First-principles data

Within HSE06 ΔSCF on r2SCAN+rVV10 geometries, a surface Zn atom (bonded to 3 O, and to S of the adsorbate; 0.1 Å above the adsorbate-free surface's top heavy atom; Zn-O 1.96 to 2.09 Å, Zn-adsorbate S 2.34 Å) beside reacted H2S (split into SH (on Zn) and H (on O)) on bare w-ZnO(10-10) (adsorbed at an areal density of 0.75/nm²) (remark: its lab check passed, but had no case like this; other products may be lower) is found to have a core-level Zn 2p3/2 binding-energy shift (relative to the substrate's own line) of 0.81 eV.